At the r2SCAN+rVV10 level, the etch step (*O)3Si(CH3) + OH(g) → (*O)3Si(CH2•) + H2O(g) (OH• taking H) on hydroxylated α-cristobalite SiO₂(101) (4.9 OH/nm², single silanols) (1.63 nm² surface cell) (remark: so low a frequency is only rough) shows a TS imag. freq. (lower limit) of 122 cm^-1.
At the r2SCAN+rVV10 level, the reaction N-SiH(NMe2)2* + NH2 → N-SiH(NMe2)(NMeCH2)* + NH3 (hydrogen abstraction by a radical; following N-H* + SiH(NMe2)3 → N-SiH(NMe2)2* + HNMe2; the grafted Si is bonded to one NH of the surface) on NH₂/NH-terminated β-Si₃N₄(0001) (6.0 and 6.0 nm⁻², respectively) (1.50 nm² supercell) (remark: so low a frequency is only rough) shows a lower bound on the imaginary barrier frequency ω‡ of 115 cm^-1.